First-principles data

With PBEsol-1/2 on S 3p and Se 4p, we obtain for Zn2SeS (#122) (shells: S 3p Se 4p) an excess of the least direct gap over the band gap in PBEsol-1/2 on S 3p and Se 4p of 0.00 eV.